Simulation summary

Formula, Symmetry, Case, Functional, Remark, Result
the asymmetric 78° grain boundary (-7 -4 5)/(-8 -1 -5) in θ-CuAl2, -, -, RPBE, not checked against measurements; sensitive to the k-points, GBE 0.44 J/m^2
amorphous InGaZnO4 (a-InGaZnO4), -, "O atom (bonded to 1 Ga and 2 Zn; to 1 Ga and 3 Zn without the defect; 2.83 Å from the defect) at interstitial H (charge -1; as H on metal; nearest metals Ga at 1.6 Å, Zn at 1.8 Å, Zn at 2.9 Å, Ga at 3.1 Å and Zn at 3.5 Å)", r²SCAN, such values missed their lab check; a learned potential made the glass; usually not the lowest form at this charge; includes a lasting rearrangement of the glass, ¹⁷O quadrupole coupling C_Q (eQV_zz/h) 4.92 MHz; η (EFG) 0.74
Ti(C2H5)I3···Al(C2H5)2I product complex formed by gas-phase ligand exchange between TiI4 and Al(C2H5)3, -, singlet spin state, PBE0-D3(BJ)//ωB97X-D3(BJ), not checked against measurements, enthalpy at 298 K with respect to the infinitely separated reactants -90.4 kJ/mol
nickel monosilicide, Pnma, "vacancy-mediated migration of silver, Si-substitutional, in a pair with V_Si, axes chosen so that c > a > b", PBEsol on r²SCAN geometries, the same calculation in r2SCAN missed its lab check; an upper bound, activation energy of diffusion at a fixed vacancy concentration 1.37 eV